Computed values

r²SCAN+rVV10 predicts that monoclinic Rb$_{2}$ZnBiH (P2$_{1}$/m, No. 11) has a conduction-band effective mass of 0.21 m₀. r²SCAN+rVV10 gives triclinic CsTiSe$_{2}$S (P$\bar{1}$, No. 2) a conduction-band effective mass of 1.90 m₀. r²SCAN+rVV10 predicts that monoclinic C$_{13}$H$_{8}$N$_{2}$OTe (C2, No. 5) has a conduction-band effective mass of 2.90 m₀. r²SCAN+U+rVV10 gives monoclinic Pb$_{2}$Mn$_{3}$O$_{8}$ (C2/m, No. 12) a conduction-band effective mass of 1.40 m₀. r²SCAN+rVV10 predicts that monoclinic C$_{2}$H$_{4}$F$_{2}$O$_{6}$Pb$_{2}$S$_{2}$ (C2/c, No. 15) has a conduction-band effective mass of 2.20 m₀. r²SCAN gives CsNaHg2F8 (P-1) a conduction-band effective mass of 14.00 m₀. r²SCAN+rVV10 predicts that monoclinic Bi$_{2}$IrSe$_{4}$Cl (C2/m, No. 12) has a conduction-band effective mass of 0.30 m₀. r²SCAN+rVV10 predicts that monoclinic Rb$_{3}$LaTm$_{2}$S$_{6}$ (C2/m, No. 12) has a conduction-band effective mass of 0.59 m₀.